Within r²SCAN, cubic K₄Ga₄Sn₁₂Ge₇ (P4̄3n, #218) (temperature: 300) is found to have a maximum directional lattice thermal conductivity at 300 K from the Boltzmann transport equation with r2SCAN of 1.14 W/mK, an isotope-pure κph at T = 300 K, averaged over directions (BTE, r2SCAN) of 1.15 W/mK, a four-phonon contribution to the total scattering rate of heat-carrying phonons at 300 K (r2SCAN) of 17 %, a phonon mean free path at which the normalized cumulative κL reaches 0.5 (BTE with r2SCAN, T = 300 K) of 62.3 nm, a κL along a at 300 K (BTE, r2SCAN) of 1.14 W/mK and a κL along b at 300 K (r2SCAN, phonon BTE) of 1.14 W/mK.
Within r²SCAN, 2H-Ge₀.₅Si₀.₅ (temperature: 300) is found to have a maximum directional lattice thermal conductivity at 300 K from the Boltzmann transport equation with r2SCAN of 118.49 W/mK, an isotope-pure κph at T = 300 K, averaged over directions (BTE, r2SCAN) of 158.77 W/mK, a four-phonon contribution to the total scattering rate of heat-carrying phonons at 300 K (BTE, r2SCAN) of 12.2 %, a phonon mean free path at which the normalized cumulative κL reaches 0.5 (BTE with r2SCAN, T = 300 K) of 736.7 nm, a κL along a at 300 K (BTE, r2SCAN) of 118.49 W/mK and a κL along b at 300 K (r2SCAN, phonon BTE) of 118.49 W/mK.
rhombohedral Lu₃YC₃ (R3c, #161) (temperature: 300) was studied in r²SCAN, where its maximum directional lattice thermal conductivity at 300 K from the Boltzmann transport equation with r2SCAN equals 5.05 W/mK, its isotope-pure κph at T = 300 K, averaged over directions (BTE, r2SCAN) equals 4.36 W/mK, its four-phonon contribution to the total scattering rate of heat-carrying phonons at 300 K (BTE, r2SCAN) equals 16.5 %, its phonon mean free path at which the normalized cumulative κL reaches 0.5 (BTE with r2SCAN, T = 300 K) equals 10.8 nm, its κL along a at 300 K (BTE, r2SCAN) equals 4.02 W/mK and its κL along b at 300 K (r2SCAN, phonon BTE) equals 4.02 W/mK.
Within r²SCAN, orthorhombic Cs₃YBiSb (Pbcm, #57) (temperature: 300) is found to have a maximum directional lattice thermal conductivity at 300 K from the Boltzmann transport equation with r2SCAN of 0.52 W/mK, an isotope-pure κph at T = 300 K, averaged over directions (BTE, r2SCAN) of 0.37 W/mK, a four-phonon contribution to the total scattering rate of heat-carrying phonons at 300 K (BTE, r2SCAN) of 11.9 %, a phonon mean free path at which the normalized cumulative κL reaches 0.5 (BTE with r2SCAN, T = 300 K) of 9.7 nm, a κL along a at 300 K (BTE, r2SCAN) of 0.30 W/mK and a κL along b at 300 K (r2SCAN, phonon BTE) of 0.29 W/mK.
tetragonal MgPtTeO₆ (P4₂nm, #102) (temperature: 300) was studied in r²SCAN, where its maximum directional lattice thermal conductivity at 300 K from the Boltzmann transport equation with r2SCAN equals 34.91 W/mK, its isotope-pure κph at T = 300 K, averaged over directions (BTE, r2SCAN) equals 29.39 W/mK, its four-phonon contribution to the total scattering rate of heat-carrying phonons at 300 K (BTE, r2SCAN) equals 5.5 %, its phonon mean free path at which the normalized cumulative κL reaches 0.5 (BTE with r2SCAN, T = 300 K) equals 127.8 nm, its κL along a at 300 K (BTE, r2SCAN) equals 25.75 W/mK and its κL along b at 300 K (r2SCAN, phonon BTE) equals 25.75 W/mK.
Within r²SCAN, chalcopyrite Ga₀.₅Al₀.₅P (temperature: 300) is found to have a maximum directional lattice thermal conductivity at 300 K from the Boltzmann transport equation with r2SCAN of 46.64 W/mK, an isotope-pure κph at T = 300 K, averaged over directions (BTE, r2SCAN) of 46.44 W/mK, a four-phonon contribution to the total scattering rate of heat-carrying phonons at 300 K (BTE, r2SCAN) of 6.0 %, a phonon mean free path at which the normalized cumulative κL reaches 0.5 (BTE with r2SCAN, T = 300 K) of 833.9 nm, a κL along a at 300 K (BTE, r2SCAN) of 45.02 W/mK and a κL along b at 300 K (r2SCAN, phonon BTE) of 45.02 W/mK.
Within r2SCAN+rVV10, cubic ordered ZnTe₀.₂₅Se₀.₇₅ (P4̄3m, #215) is found to have a maximum directional lattice thermal conductivity at 300 K from the Boltzmann transport equation with r2SCAN of 13.91 W/mK.
Within r2SCAN+rVV10, tetragonal beryllium iodide (I4₁/acd, #142) is found to have a maximum directional lattice thermal conductivity at 300 K from the Boltzmann transport equation with r2SCAN of 0.93 W/mK.
monoclinic Tl₃PbZrTe₄I (P2₁/c, #14) was studied in r2SCAN+rVV10, where its maximum directional lattice thermal conductivity at 300 K from the Boltzmann transport equation with r2SCAN equals 0.58 W/mK.
tetragonal Be₂BPN₄ (I4̄, #82) (temperature: 300) was studied in r²SCAN, where its maximum directional lattice thermal conductivity at 300 K from the Boltzmann transport equation with r2SCAN equals 279.01 W/mK, its isotope-pure κph at T = 300 K, averaged over directions (BTE, r2SCAN) equals 269.93 W/mK, its four-phonon contribution to the total scattering rate of heat-carrying phonons at 300 K (BTE, r2SCAN) equals 1.6 %, its phonon mean free path at which the normalized cumulative κL reaches 0.5 (BTE with r2SCAN, T = 300 K) equals 229.3 nm, its κL along a at 300 K (BTE, r2SCAN) equals 248.83 W/mK and its κL along b at 300 K (r2SCAN, phonon BTE) equals 248.83 W/mK.
Within r2SCAN+rVV10, Sr4Dy4AgCu2AuTe6Se6 (Pm) is found to have a maximum directional lattice thermal conductivity at 300 K from the Boltzmann transport equation with r2SCAN of 0.79 W/mK.
Within r2SCAN+rVV10, monoclinic Cs₂RbAsTe₃ (C2/c, #15) (temperature: 300) is found to have a maximum directional lattice thermal conductivity at 300 K from the Boltzmann transport equation with r2SCAN of 0.32 W/mK, an isotope-pure κph at T = 300 K, averaged over directions (BTE, r2SCAN) of 0.27 W/mK, a four-phonon contribution to the total scattering rate of heat-carrying phonons at 300 K (BTE, r2SCAN) of 11.5 %, a phonon mean free path at which the normalized cumulative κL reaches 0.5 (BTE with r2SCAN, T = 300 K) of 8.1 nm, a κL along a at 300 K (BTE, r2SCAN) of 0.29 W/mK and a κL along b at 300 K (r2SCAN, phonon BTE) of 0.23 W/mK.
BePt4S5 (P-4m2) (temperature: 300) was studied in r²SCAN, where its maximum directional lattice thermal conductivity at 300 K from the Boltzmann transport equation with r2SCAN equals 57.09 W/mK, its isotope-pure κph at T = 300 K, averaged over directions (BTE, r2SCAN) equals 44.97 W/mK, its four-phonon contribution to the total scattering rate of heat-carrying phonons at 300 K (BTE, r2SCAN) equals 7.0 %, its phonon mean free path at which the normalized cumulative κL reaches 0.5 (BTE with r2SCAN, T = 300 K) equals 145.5 nm, its κL along a at 300 K (BTE, r2SCAN) equals 57.09 W/mK and its κL along b at 300 K (r2SCAN, phonon BTE) equals 57.09 W/mK.
NdRhTe (F-43m) (temperature: 300) was studied in r2SCAN+rVV10, where its maximum directional lattice thermal conductivity at 300 K from the Boltzmann transport equation with r2SCAN equals 3.80 W/mK, its isotope-pure κph at T = 300 K, averaged over directions (BTE, r2SCAN) equals 3.86 W/mK, its 4ph share of heat-carrying phonon scattering at T = 300 K in vdW-corrected r2SCAN equals 12 %, its phonon mean free path at which the normalized cumulative κL reaches 0.5 (BTE with r2SCAN, T = 300 K) equals 16.9 nm, its κL along a at 300 K (BTE, r2SCAN) equals 3.80 W/mK and its κL along b at 300 K (r2SCAN, phonon BTE) equals 3.80 W/mK.
Within r²SCAN, RbK3PbGe3 (P-43n) (temperature: 300) is found to have a maximum directional lattice thermal conductivity at 300 K from the Boltzmann transport equation with r2SCAN of 0.26 W/mK, an isotope-pure κph at T = 300 K, averaged over directions (BTE, r2SCAN) of 0.26 W/mK, a four-phonon contribution to the total scattering rate of heat-carrying phonons at 300 K (BTE, r2SCAN) of 8.9 %, a phonon mean free path at which the normalized cumulative κL reaches 0.5 (BTE with r2SCAN, T = 300 K) of 20.7 nm, a κL along a at 300 K (BTE, r2SCAN) of 0.26 W/mK and a κL along b at 300 K (r2SCAN, phonon BTE) of 0.26 W/mK.
Within r²SCAN, Sr4Ge3O10 (I4/mmm) (temperature: 300) is found to have a maximum directional lattice thermal conductivity at 300 K from the Boltzmann transport equation with r2SCAN of 8.40 W/mK, an isotope-pure κph at T = 300 K, averaged over directions (BTE, r2SCAN) of 7.20 W/mK, a four-phonon contribution to the total scattering rate of heat-carrying phonons at 300 K (BTE, r2SCAN) of 7.0 %, a phonon mean free path at which the normalized cumulative κL reaches 0.5 (BTE with r2SCAN, T = 300 K) of 23.8 nm, a κL along a at 300 K (BTE, r2SCAN) of 8.40 W/mK and a κL along b at 300 K (r2SCAN, phonon BTE) of 8.40 W/mK.